A Ge_Zr center in a-O66.67Zr33.33 (⟨…⟩ over sites) was studied in DFT (r2SCAN) (remark: the same calculation in HSE06 failed its lab check; a learned potential made the glass), where its (+/0) defect level above the top of the valence band equals 0.25 eV, its (0/-) defect level above the top of the valence band equals 3.50 eV, its (-/2-) defect level above the top of the valence band equals 2.04 eV and its (0/2-) defect level above the top of the valence band equals 2.77 eV.

Within hybrid DFT (HSE06), a Cr_Ta center in a-O71.43Ta28.57 (⟨…⟩ over sites) (remark: this method failed its lab check; a learned potential made the glass) is found to have a (2-/3-) defect level above the top of the valence band of 3.95 eV, a (2-/3-) defect level below the bottom of the conduction band of 0.94 eV, a (0/2-) defect level above the top of the valence band of 2.10 eV and a (0/2-) defect level below the bottom of the conduction band of 2.78 eV.

A Ni_Al center in a-Al25Hf12.5O62.5 (⟨…⟩ over sites) was studied in hybrid DFT (HSE06) (remark: this method failed its lab check; a learned potential made the glass), where its (+/0) defect level above the top of the valence band equals 0.86 eV, its (+/0) defect level below the bottom of the conduction band equals 4.87 eV, its (0/-) defect level above the top of the valence band equals 1.91 eV, its (0/-) defect level below the bottom of the conduction band equals 3.82 eV, its (-/2-) defect level above the top of the valence band equals 4.97 eV and its (-/2-) defect level below the bottom of the conduction band equals 0.76 eV.

Within hybrid DFT (HSE06), interstitial Pt in amorphous La2Si2O7 (mean over sites) (remark: this method failed its lab check; a learned potential made the glass) is found to have a (2+/0) defect level above the top of the valence band of 2.68 eV and a (2+/0) defect level below the bottom of the conduction band of 3.15 eV.

Within DFT (r2SCAN), interstitial Pt in amorphous HfO2 (mean over sites) (remark: the same calculation in HSE06 failed its lab check; a learned potential made the glass) is found to have a (2+/0) defect level above the top of the valence band of 1.75 eV.

V on Zr's site in amorphous Zr2Al2O7 (mean over sites) was studied in DFT (r2SCAN) (remark: the same calculation in HSE06 failed its lab check; a learned potential made the glass), where its (+/0) defect level above the top of the valence band equals 1.57 eV, its (0/-) defect level above the top of the valence band equals 2.38 eV and its (-/2-) defect level above the top of the valence band equals 3.70 eV.

Within hybrid DFT (HSE06), a N_i center in a-Hf18.18N18.18O45.45Si18.18 (⟨…⟩ over sites) (remark: this method failed its lab check in oxides; a learned potential made the glass) is found to have a (+/-) defect level above the top of the valence band of 2.05 eV, a (+/-) defect level below the bottom of the conduction band of 2.33 eV, a (0/2-) defect level above the top of the valence band of 2.48 eV, a (0/2-) defect level below the bottom of the conduction band of 1.91 eV, a (-/3-) defect level above the top of the valence band of 2.32 eV and a (-/3-) defect level below the bottom of the conduction band of 2.06 eV.

A Ni_i center in a-Si0.4286N0.5714 (⟨…⟩ over sites) was studied in DFT (r2SCAN) (remark: the same calculation in HSE06 failed its lab check in oxides; a learned potential made the glass), where its (3+/2+) defect level above the top of the valence band equals -0.83 eV, its (2+/+) defect level above the top of the valence band equals 0.35 eV and its (+/0) defect level above the top of the valence band equals 1.39 eV.

A Tl_Ti center in a-O66.67Ti33.33 (⟨…⟩ over sites) was studied in hybrid DFT (HSE06) (remark: this method failed its lab check; a learned potential made the glass), where its (0/-) defect level above the top of the valence band equals 1.15 eV, its (0/-) defect level below the bottom of the conduction band equals 3.09 eV, its (-/2-) defect level above the top of the valence band equals 3.41 eV, its (-/2-) defect level below the bottom of the conduction band equals 0.83 eV, its (2-/3-) defect level above the top of the valence band equals 2.33 eV and its (2-/3-) defect level below the bottom of the conduction band equals 1.91 eV.

Within hybrid DFT (HSE06), an As_Si center in a-O66.67Si33.33 (⟨…⟩ over sites) (remark: this method failed its lab check; a learned potential made the glass; HSE06 spreads holes too much in silica) is found to have a (+/0) defect level above the top of the valence band of 3.87 eV, a (+/0) defect level below the bottom of the conduction band of 3.63 eV, a (0/-) defect level above the top of the valence band of 3.91 eV, a (0/-) defect level below the bottom of the conduction band of 3.59 eV, a (+/-) defect level above the top of the valence band of 3.89 eV and a (+/-) defect level below the bottom of the conduction band of 3.61 eV.

Au on In's site in amorphous InGaZnO4 (mean over sites) was studied in hybrid DFT (HSE06) (remark: this method failed its lab check; a learned potential made the glass), where its (+/0) defect level above the top of the valence band equals 0.65 eV, its (+/0) defect level below the bottom of the conduction band equals 2.04 eV, its (0/-) defect level above the top of the valence band equals 2.44 eV, its (0/-) defect level below the bottom of the conduction band equals 0.25 eV, its (-/2-) defect level above the top of the valence band equals 2.09 eV and its (-/2-) defect level below the bottom of the conduction band equals 0.60 eV.

Within DFT (r2SCAN), a C_i center in a-Al40O60 (⟨…⟩ over sites) (remark: the same calculation in HSE06 failed its lab check; a learned potential made the glass) is found to have a (2+/0) defect level above the top of the valence band of 2.39 eV, a (-/3-) defect level above the top of the valence band of 3.46 eV and a (0/3-) defect level above the top of the valence band of 3.30 eV.